First-principles data

compound & symmetry & case & theory & remark & result \\
\hline
KMo6S8 & R-3 & Cl substituting for S (3-fold site), 1 in 16 & r2SCAN+D3(BJ)-ATM+SOC & - & density of states within about 0.4 eV of the Fermi level 0.530 states/eV per atom \\
RuRh$_{4}$Al$_{5}$ intermetallic & P4/mmm, No. 123 & - & SOGGA11 & - & density of states within about 0.4 eV of the Fermi level 0.266 states/eV per atom \\
TiV$_{2}$Ir intermetallic & P4$_{2}$/mmc, No. 131 & neutral Ti vacancy defect, 32-atom supercell & LDA & - & density of states within about 0.4 eV of the Fermi level 0.914 states/eV per atom \\
Sr$_{4}$AgAu$_{3}$Bi$_{4}$ intermetallic & P-43m, No. 215 & - & AM05 & doubtful & density of states within about 0.4 eV of the Fermi level 0.121 states/eV per atom \\
Lu5Sn3O & Fmmm & P substituting for O, 1 in 4 & GAM & - & density of states within about 0.4 eV of the Fermi level 0.627 states/eV per atom \\
Co2FeAl & Fm-3m & Cu substituting for Al, 1 in 8 & r2SCAN & - & density of states within about 0.4 eV of the Fermi level 0.391 states/eV per atom; spin polarisation near the Fermi level -13.80 %; net spin moment of the cell 42.09 μB; largest spin moment on one atom 2.910 μB \\
ZrTiPd2Si4 & Pm & Ge substituting for Si (site 4 of 4), 6.25% Ge & r2SCAN+rVV10 & - & density of states within about 0.4 eV of the Fermi level 0.415 states/eV per atom \\
face-centered cubic gold & - & - & OFR2 & - & density of states within about 0.4 eV of the Fermi level 0.290 states/eV per atom \\
Mo$_{5}$Cr$_{3}$N$_{8}$ (molybdenum chromium nitride) & P3m1, No. 156 & S at the N position (site 7 of 8), 12.5% S doping & r2SCAN & - & density of states within about 0.4 eV of the Fermi level 0.593 states/eV per atom \\
A15 niobium-tin & - & - & SCAN+rVV10 & - & density of states within about 0.4 eV of the Fermi level 1.086 states/eV per atom \\
L12 InPt$_{3}$ & Pm-3m, No. 221 & Rh at the In position, 1 in every 8 substituted & PBEsol & - & density of states within about 0.4 eV of the Fermi level 0.850 states/eV per atom \\
FeAlGe (iron aluminum germanide) & P4$_{2}$/mmc, No. 131 & Co at the Fe position, 1 in every 8 substituted & r2SCAN & - & density of states within about 0.4 eV of the Fermi level 0.597 states/eV per atom \\
CaMg$_{6}$Cu$_{6}$ intermetallic & P6/mmm, No. 191 & neutral Mg vacancy defect (15-fold site), 39-atom supercell & PBEsol & - & density of states within about 0.4 eV of the Fermi level 0.451 states/eV per atom \\
Ti$_{7}$CuAl$_{6}$ intermetallic & P2/m, No. 10 & - & r2SCAN+SOC & - & density of states within about 0.4 eV of the Fermi level 0.857 states/eV per atom \\
YZr2Zn & P4mm & neutral Zr vacancy (next to 1 Y, 4 Zn and 8 Zr), 32-atom cell & PBEsol & - & density of states within about 0.4 eV of the Fermi level 1.044 states/eV per atom \\
NbRhCo$_{4}$ intermetallic & F-43m, No. 216 & Cu at the Co position, 1 in every 16 substituted & r2SCAN & - & density of states within about 0.4 eV of the Fermi level 0.944 states/eV per atom; spin polarisation near the Fermi level -56.00 %; net spin moment of the cell 26.39 μB; largest spin moment on one atom 1.903 μB \\
B2 nickel monoaluminide & Pm-3m, No. 221 & Ag at the Ni position, 1 in every 16 substituted & PBEsol & - & density of states within about 0.4 eV of the Fermi level 0.422 states/eV per atom \\
MgTaIr$_{2}$ intermetallic & P4/mmm, No. 123 & - & OFR2 & - & density of states within about 0.4 eV of the Fermi level 0.562 states/eV per atom \\
Au$_{7}$In$_{6}$Sn$_{2}$ intermetallic & R3, No. 146 & Ge at the Sn position (10-fold site), 1 in every 4 substituted & r2SCAN+SOC & - & density of states within about 0.4 eV of the Fermi level 0.360 states/eV per atom \\
Ti3Mo2Si3C8 & P3m1 & - & rev-vdW-DF2 & - & density of states within about 0.4 eV of the Fermi level 0.351 states/eV per atom \\
V$_{2}$MoMn intermetallic & P4/mmm, No. 123 & neutral vanadium-on-Mn antisite, 32-atom supercell & HSE06 & - & density of states within about 0.4 eV of the Fermi level 0.490 states/eV per atom \\
Pd4Ni2Ge2Si & Amm2 & Au substituting for Pd (site 1 of 3), 1 in 16 & r2SCAN & - & density of states within about 0.4 eV of the Fermi level 0.234 states/eV per atom \\
Y8C4Bi & C2/m & neutral Y interstitial, 26-atom cell & HSE06 & - & density of states within about 0.4 eV of the Fermi level 0.577 states/eV per atom \\
La4SnPTe2 & P2/m & - & PBEsol & - & density of states within about 0.4 eV of the Fermi level 0.380 states/eV per atom \\